We ran DFT-PBEsol on the band of the N-H stretch of weakly hydrogen-bonded NH bonded to two Si (one mode per cell) at the reacting site after the step N-H* + SiMe3(NMe2) → N-SiMe3* + HNMe2 on α-cristobalite SiO2(101) surface with 4.9 NH2/nm² (cell area 1.6 nm²) (remark: not checked against measurements; one of several forms of this termination; the product may have lower forms) and found that its IR band intensity per simulation cell (electric field along the surface normal) is 9.8 km/mol.
When the reaction cyclo[CH2CH2CH2CH2CH]* → cyclo[CH2CH2CH2CHCH]* + H* on Al-terminated γ-TiAl(110) is calculated with RPBE//rev-vdW-DF2 (remark: not checked against measurements), the reaction energy for separately adsorbed reactants and products is -0.09 eV.
When SnIrY (space group Pnma) (r2SCAN-relaxed structure, b < a < c) is calculated with DFT-PBEsol, the Sharvin conductance per unit area through the (001) plane is 0.300 ×10¹⁵ S/m², the Sharvin conductance per unit area through the (100) plane is 0.500 ×10¹⁵ S/m², the Sharvin conductance per unit area through the (010) plane is 0.453 ×10¹⁵ S/m², the Sharvin conductance per unit area through the (110) plane is 0.490 ×10¹⁵ S/m², the Sharvin conductance per unit area through the (101) plane is 0.452 ×10¹⁵ S/m² and the Sharvin conductance per unit area through the (011) plane is 0.424 ×10¹⁵ S/m².
We ran ωB97M-V/SMD//B3LYP-D4 on the aqueous cleavage of the Ge-N bond of Ge(OH)3-NHGeH3 (a cluster model of germanium oxynitride) by HF2⁻ (explicit solvation by 3 further H2O, 1 mol dm⁻³ etchant, by an associative mechanism) (remark: this method missed its lab check) and found that its ΔG‡ at 25 °C (maximum rise in G from the reactants or any prior minimum) is 31.8 kJ/mol and its log10 of the per-bond transition state theory rate in s⁻¹ at 25 °C in 1 M etchant is 7.2.
When the solution-phase oxidation by HO2⁻ of the Si–Ge linkage in SiH(OH)2–GeH3 (a cluster mimicking SiGe, with water as solvent) (reactants plus 3 explicit H2O, etchant conc. 1 M, multistep oxidative route) is calculated with ωB97M-V/SMD//B3LYP-D4 (remark: this method missed its lab check), the ΔG of the reactant complex vs. separated reactants (25 °C) is -13.2 kJ/mol, the ΔG_TS1 relative to the sum of the isolated reactants (Si–O bond making, T = 25 °C) is 16.3 kJ/mol, the Gibbs free energy of the intermediate (adduct) relative to the separated reactants at 25 °C is -3.1 kJ/mol, the Gibbs energy at 25 °C of the 2nd TS (forming bond Ge–O, breaking bonds Si–Ge and O–O, one hydrogen transfer) minus that of the separated reactants is 14.8 kJ/mol and the Gibbs free energy change from the separated reactants to the product complex at 25 °C is -484.9 kJ/mol.
We ran DFT-r2SCAN on the coherent twin boundary with (111) as the twin plane in Ge (space group Fd-3m) (with a periodicity of 36 Å) (remark: not checked against measurements; a shift away from the gap comes only from the repetition) and found that its calculated BGN is 0.009 eV, its VBM shift relative to the perfect crystal is 0.021 eV and its conduction band offset relative to the perfect crystal (positive upward) is 0.012 eV.
We ran HISS on N-doped amorphous In-Zn-O (one N_O, In:Zn = 1:2) (O site originally coordinated by Zn (1.88 Å) and two In (2.03 and 2.05 Å)) (remark: a learned potential made the glass; not checked against measurements, and a related check on crystals missed; a single hole may be bound too weakly; one site in one model) and found that its Ec − ε(1+/0) is 1.26 eV, its Ec − ε(0/1-) is 0.86 eV, its ε(1+/0) − Ev is 1.65 eV and its ε(0/1-) − Ev is 2.05 eV.
When a free pair of neutral indium and iodine atoms (most stable electronic state found, E = 0 for the dissociated atoms) is calculated with scalar-relativistic r2SCAN (remark: not checked against measurements), the two-body interaction energy at 0.35 Å separation is 9487.1 eV, the two-body interaction energy at 0.4 Å separation is 6625.6 eV, the two-body interaction energy at 0.45 Å separation is 4810.7 eV, the two-body interaction energy at 0.5 Å separation is 3568.6 eV, the two-body interaction energy at 0.6 Å separation is 2021.1 eV and the two-body interaction energy at 0.7 Å separation is 1183.7 eV.
We ran r2SCAN ΔSCF on an O atom (bonded to 2 Al at 1.82 to 2.02 Å and 1 Ti at 1.86 Å; bonded to the added Al; 2.0 Å into the amorphous Al2O3 from the electrode's outer plane) at Al on Ti's site (2.0 Å into the amorphous Al2O3 from the electrode's outer plane) in a stack of amorphous Al2O3 film with TiN(001) top and bottom electrodes and 5.2 × 10¹⁴ cm⁻² of extra oxygen (remark: atoms' shifts narrowly missed their lab check; one small model of the interface; the stack has a lower, rebuilt form; includes a wider rearrangement of the stack; atoms move off their sites) and found that its O 1s binding energy shift with respect to the same atom without the defect is 0.98 eV.
We ran RPBE//rev-vdW-DF2 on atomic I adsorbed on Al-terminated θ-CuAl2(001) precovered with 13.7 O per nm² (surface cell area 1.46 nm²) (remark: the same calculation in rev-vdW-DF2 missed its lab check on clean surfaces; the surface itself rearranges; the layer rearranges into a lower form than its reference; the layer has a lower arrangement that the search missed; may include a further rebuilding of the surface) and found that its adsorption energy ΔE_ads (exothermic negative) is -2.93 eV and its adsorption energy relative to that on the clean surface (positive = destabilized) is -0.54 eV.
When the Au(001)/P4mm-BaTiO3(001)/Au(001) junction in short circuit (16 cation planes thick, ending in TiO2 below and BaO above, fcc Au strained to fit the film, abrupt single-domain model, polarized toward the top interface, planes counted from the interface that the polarization points away from) is calculated with r2SCAN+rVV10 (remark: not checked against measurements), the out-of-plane polar cation–anion displacement δz in cation plane 1 is 0.13 Å, the out-of-plane polar cation–anion displacement δz in cation plane 2 is 0.09 Å, the out-of-plane polar cation–anion displacement δz in cation plane 3 is 0.15 Å, the out-of-plane polar cation–anion displacement δz in cation plane 4 is 0.13 Å, the out-of-plane polar cation–anion displacement δz in cation plane 5 is 0.15 Å and the out-of-plane polar cation–anion displacement δz in cation plane 6 is 0.13 Å.
We ran RPBE on bare β-Mo2N(001) and found that its E_vac − EF is 3.64 eV.
We ran PBEsol on rescaled r2SCAN geometries on an unsupported nanowire of diameter 0.8 nm with its axis along [110], made of W (space group Im-3m) (14 atoms in one repeat length) (remark: this method missed its lab check on elements' work functions) and found that its work function Φ is 4.05 eV.
We ran r2SCAN-D4//ωB97X-D3(BJ) on gaseous FeBr2(CO)2 (name: dibromodicarbonyliron) (remark: not checked against measurements) and found that its vertical ionization energy is 8.74 eV, its vertical electron affinity (VEA) is 2.24 eV, its AEA is 3.11 eV and its anion vertical electron detachment energy (VEDE) is 3.24 eV.
When the band of the Si-O stretch of O bonded to two Hf and Si (mixed with the skeletal bend at Si bonded to three C and O; one mode per cell) at the reacting site after the step O-H* + SiMe3(NMe2) → O-SiMe3* + HNMe2 on hydroxylated monoclinic HfO2(001), with 7.6 bridging OH per nm² (1.1 nm² cell) is calculated with rev-vdW-DF2 (remark: not checked against measurements; the product may have lower forms), the IR band intensity per simulation cell (electric field along the surface normal) is 180 km/mol.
When the gas-phase reaction Co(dmae)3 → Co(dmae)2 + dmae (dmae: 2-dimethylaminoethoxo) is calculated with a collision-limit estimate on ωB97M(2)//PBE0-D3(BJ) (remark: not checked against measurements; a ground state's spin is unsure), the log₁₀ of the upper-bound high-pressure-limit rate coefficient in s⁻¹ at 200 °C is 2.8, the log₁₀ of the upper-bound high-pressure-limit rate coefficient in s⁻¹ at 300 °C is 5.9 and the log₁₀ of the upper-bound high-pressure-limit rate coefficient in s⁻¹ at 400 °C is 8.1.